DFT results

| Crystal | System | Method | Remark | Quadrupole coupling C_Q of ¹¹⁵In [MHz] |
|---|---|---|---|---|
| a-InGaZnO (In:Ga:Zn = 2:2:1) | In atom (bonded to 6 O; 3.50 Å from the defect) at interstitial H (charge -1; as H on metal; nearest metals Ga at 1.8 Å, In at 1.9 Å, Ga at 2.8 Å, In at 3.1 Å and In at 3.3 Å) | HSE06 on r2SCAN geometries | such values missed their lab check, which had only other elements; a learned potential made the glass; usually not the lowest form at this charge | -194 |
| amorphous InGaZnO4 | In atom (bonded to 6 O at 2.10 to 2.39 Å), defect-free, quenched sample 2 | HSE06 on r2SCAN geometries | such values missed their lab check, which had only other elements; a learned potential made the glass | -165 |